Compound, Symmetry, Theory, Remark, Result
Ca1 Cl2, Fm-3m, DFT (PBEsol), -, Poisson's ratio (Hill average) 0.346; longitudinal speed of sound in a polycrystal 5.013 km/s; transverse speed of sound in a polycrystal 2.430 km/s; elastic Debye temperature 280.8 K
Co1 Ni1 Ru1 Si6, I4mm, DFT (PBEsol), doubtful: it includes the strain energy of another functional's geometry, formation energy -0.46 eV/atom